Relaxed structures from a DFT study of S substituting for Al at the coincidence interface of RuAl(110) with N-terminated TiN(111)

They can include metastable forms and reference structures, such as a clean host or a free molecule. Learned potentials proposed many of the starting structures, and made any amorphous part.

A slab (Al77N84Ru78STi63), relaxed in r2SCAN with the first 68 atoms held:
303
Lattice="-2.9827 8.4365 0 -17.8964 -4.2182 0 0 0 32.23" pbc="T T F"
Ti -1.321 0.802 12.336
Ti -6.276 -0.769 12.412
Ti -9.238 -0.168 12.442
Ti -15.205 1.019 12.412
Ti -4.257 1.421 12.355
Ti -18.213 1.636 12.414
Ti -8.235 4.855 12.425
Ti -11.225 5.445 12.398
Ti -3.301 6.458 12.401
Ti -11.24 -2.417 12.469
Ti -17.233 -1.185 12.519
Ti -12.188 0.432 12.473
Ti -7.21 2.055 12.483
Ti -10.185 2.658 12.524
Ti -13.209 3.204 12.53
Ti -16.2 3.789 12.487
Ti -5.223 4.242 12.515
Ti -19.212 4.401 12.464
Ti -6.272 7.06 12.455
Ti -14.247 -1.791 12.582
Ti -2.273 3.633 12.556
N -3.921 3.05 13.396
N -17.866 3.3 13.392
N -6.909 3.782 13.394
N -1.998 5.39 13.387
N -2.969 8.17 13.4
N -2.942 0.342 13.499
N -0.981 2.365 13.473
N -14.887 2.618 13.476
N -9.933 4.431 13.505
N -4.916 5.973 13.455
N -12.853 -2.908 13.636
N -15.898 -2.361 13.563
N -10.828 -0.698 13.597
N -16.986 0.495 13.564
N -5.899 0.877 13.577
N -8.864 1.602 13.601
N -11.845 2.06 13.577
N -12.892 4.904 13.593
N -7.933 -1.406 13.687
N -13.88 -0.031 13.684
N -7.905 6.545 13.69
Ru -12.301 -0.96 15.003
Ru -15.267 -0.964 15.062
Ru -9.402 -0.799 15.101
Ru -6.415 -0.804 15.058
Al -1.974 1.276 15.077
Ru -9.4 3.31 15.141
Ru -12.399 3.364 15.148
Al -10.833 5.459 15.139
Al -16.813 -3.007 15.232
Ru -18.279 -0.886 15.155
Al -13.861 1.266 15.199
Al -10.934 1.277 15.225
Ru -6.46 3.392 15.242
Ru -6.472 7.604 15.171
Al -13.825 -3.034 15.338
Al -16.813 1.253 15.299
Al -7.927 1.266 15.298
Al -4.974 1.277 15.258
Ru -18.278 3.332 15.291
Ru -3.528 3.348 15.3
Ru -15.349 3.351 15.258
Al -13.794 5.417 15.286
Al -1.943 5.439 15.27
Al -7.901 5.463 15.307
Al -4.966 5.511 15.307
Ru -3.383 7.598 15.253
S -9.306 2.962 5.358
N -9.04 1.652 6.391
N -9.913 4.134 6.404
N -12.893 -2.903 6.548
N -15.865 -2.297 6.534
N -7.912 -1.297 6.516
N -2.967 0.309 6.502
N -16.86 0.513 6.534
N -5.964 0.911 6.5
N -0.954 2.526 6.509
N -3.94 3.128 6.51
N -17.855 3.331 6.529
N -1.948 5.337 6.511
N -4.935 5.939 6.507
N -7.951 6.516 6.502
N -2.943 8.154 6.502
N -10.906 -0.677 6.573
N -13.886 -0.097 6.554
N -11.911 2.109 6.607
N -14.881 2.723 6.554
N -6.895 3.732 6.602
N -12.89 4.916 6.571
Ti -4.596 7.649 7.246
Ti -14.552 -3.413 7.309
Ti -17.522 -2.803 7.271
Ti -9.581 -1.802 7.313
Ti -12.578 -1.216 7.324
Ti -15.547 -0.604 7.304
Ti -4.616 -0.203 7.259
Ti -18.52 0.005 7.277
Ti -7.572 0.41 7.257
Ti -13.594 1.591 7.34
Ti -2.602 2.01 7.258
Ti -16.545 2.211 7.295
Ti -5.542 2.609 7.316
Ti -19.515 2.82 7.261
Ti -14.577 4.418 7.326
Ti -3.593 4.832 7.278
Ti -6.554 5.456 7.305
Ti -9.563 6.012 7.259
Ti -10.669 0.973 7.435
Ti -11.677 3.793 7.423
Ti -8.415 3.248 7.531
N -6.291 -0.779 8.745
N -11.233 -2.389 8.847
N -14.202 -1.791 8.844
N -17.189 -1.182 8.821
N -9.255 -0.152 8.798
N -12.225 0.421 8.845
N -1.303 0.829 8.781
N -15.194 1.018 8.841
N -4.301 1.43 8.777
N -18.178 1.627 8.816
N -7.276 2.025 8.808
N -13.209 3.235 8.842
N -2.278 3.645 8.79
N -16.188 3.844 8.833
N -5.266 4.247 8.804
N -19.181 4.445 8.806
N -8.273 4.855 8.809
N -11.224 5.426 8.793
N -3.276 6.449 8.788
N -6.285 7.049 8.778
N -10.239 2.629 8.877
Ti -2.971 0.281 9.884
Ti -16.832 0.49 9.941
Ti -5.979 0.888 9.931
Ti -0.97 2.508 9.917
Ti -3.949 3.104 9.941
Ti -17.833 3.294 9.941
Ti -1.943 5.312 9.93
Ti -4.962 5.922 9.935
Ti -7.978 6.524 9.938
Ti -2.921 8.118 9.878
Ti -12.879 -2.907 10
Ti -15.856 -2.311 9.98
Ti -7.954 -1.317 9.96
Ti -10.873 -0.731 10.005
Ti -13.834 -0.129 9.989
Ti -8.93 1.498 10.018
Ti -11.891 2.1 10.037
Ti -14.863 2.708 9.975
Ti -6.904 3.72 9.999
Ti -9.933 4.32 9.975
Ti -12.907 4.943 9.99
N -17.521 -2.856 11.128
N -2.617 1.967 11.117
N -19.528 2.787 11.118
N -3.612 4.774 11.134
N -4.629 7.589 11.107
N -9.574 -1.841 11.212
N -15.539 -0.676 11.229
N -4.62 -0.254 11.151
N -18.523 -0.066 11.168
N -7.587 0.365 11.209
N -10.569 0.973 11.237
N -13.553 1.543 11.216
N -16.535 2.159 11.171
N -5.602 2.577 11.159
N -8.591 3.192 11.198
N -11.572 3.768 11.213
N -14.533 4.356 11.22
N -17.509 4.993 11.193
N -6.595 5.408 11.152
N -9.575 6.005 11.166
N -12.56 -1.256 11.252
Ru -15.322 1.199 17.246
Ru -12.37 1.201 17.224
Ru -0.473 1.224 17.236
Ru -12.339 5.482 17.249
Ru -9.416 5.465 17.226
Ru -15.37 -2.995 17.285
Al -16.833 -0.89 17.312
Al -13.865 -0.893 17.311
Al -10.89 -0.879 17.33
Al -7.871 -0.869 17.347
Al -4.924 -0.864 17.342
Ru -18.331 1.228 17.275
Ru -9.404 1.202 17.275
Ru -6.416 1.231 17.293
Ru -3.415 1.256 17.253
Al -13.821 3.34 17.318
Al -10.876 3.333 17.276
Al -7.937 3.338 17.347
Al -1.895 3.347 17.335
Ru -3.437 5.447 17.288
Ru -15.323 5.466 17.295
Ru -6.436 5.459 17.32
Al -4.968 7.561 17.33
Al -19.857 3.335 17.379
Al -16.821 3.337 17.387
Al -4.946 3.351 17.419
Al -16.869 -2.993 19.392
Al -13.87 -2.992 19.397
Ru -18.337 -0.884 19.419
Ru -15.36 -0.882 19.403
Ru -12.373 -0.881 19.411
Ru -9.386 -0.884 19.425
Ru -6.402 -0.872 19.429
Al -16.846 1.229 19.381
Al -13.852 1.228 19.382
Al -10.883 1.224 19.384
Al -7.909 1.228 19.417
Al -4.905 1.239 19.412
Al -1.938 1.23 19.396
Ru -18.339 3.341 19.444
Ru -15.337 3.337 19.424
Ru -12.356 3.336 19.395
Ru -9.409 3.337 19.411
Ru -3.413 3.338 19.444
Al -13.841 5.444 19.399
Al -7.926 5.447 19.411
Al -4.924 5.444 19.425
Al -10.866 5.451 19.389
Al -1.935 5.452 19.414
Ru -6.415 7.561 19.433
Ru -3.444 7.559 19.433
Ru -6.431 3.334 19.452
Ru -15.361 -2.996 21.52
Al -16.845 -0.888 21.527
Al -13.871 -0.884 21.507
Al -10.88 -0.887 21.512
Al -7.899 -0.875 21.534
Al -4.923 -0.877 21.546
Ru -18.331 1.226 21.526
Ru -15.372 1.233 21.491
Ru -12.358 1.231 21.495
Ru -9.397 1.227 21.525
Ru -6.41 1.231 21.541
Ru -3.424 1.231 21.544
Ru -0.446 1.225 21.533
Al -19.831 3.332 21.533
Al -13.851 3.333 21.526
Al -7.925 3.337 21.538
Al -4.918 3.339 21.535
Al -1.924 3.339 21.542
Ru -15.365 5.436 21.497
Ru -12.349 5.436 21.5
Ru -9.398 5.449 21.535
Ru -6.42 5.445 21.541
Ru -3.427 5.445 21.541
Al -4.924 7.553 21.54
Al -16.825 3.336 21.555
Al -10.9 3.334 21.555
Al -13.871 1.189 23.482
Al -13.855 5.476 23.486
Al -16.835 -3.001 23.633
Al -13.869 -3.003 23.604
Ru -18.323 -0.891 23.635
Ru -15.344 -0.892 23.624
Ru -12.375 -0.887 23.61
Ru -9.404 -0.877 23.629
Ru -6.425 -0.875 23.642
Al -16.84 1.217 23.618
Al -10.883 1.234 23.611
Al -7.919 1.234 23.637
Ru -18.319 3.325 23.631
Ru -9.415 3.342 23.637
Ru -6.421 3.339 23.625
Ru -3.426 3.334 23.631
Al -4.921 5.444 23.647
Al -1.921 5.436 23.641
Al -10.889 5.45 23.629
Ru -3.418 7.548 23.624
Ru -6.412 7.557 23.634
Al -4.926 1.229 23.656
Al -1.925 1.223 23.656
Ru -15.304 3.338 23.729
Ru -12.426 3.33 23.728
Al -7.916 5.451 23.651
Ru -15.17 1.263 25.624
Ru -12.563 1.314 25.61
Ru -15.171 5.346 25.606
Ru -12.564 5.411 25.633
Ru -18.294 -2.979 25.735
Ru -15.343 -3.033 25.728
Al -13.808 -1.017 25.68
Al -7.978 -0.924 25.718
Al -4.928 -0.877 25.72
Al -16.771 -0.844 25.712
Al -10.944 -0.754 25.681
Ru -18.313 1.215 25.731
Ru -6.453 1.208 25.735
Ru -3.426 1.224 25.739
Ru -9.411 1.262 25.735
Al -19.832 3.307 25.702
Al -4.939 3.318 25.708
Al -1.923 3.323 25.715
Al -7.901 3.357 25.707
Ru -3.424 5.425 25.732
Ru -9.42 5.452 25.741
Ru -6.409 5.455 25.737
Al -4.897 7.565 25.709
Al -16.849 3.302 25.756
Al -10.889 3.366 25.759
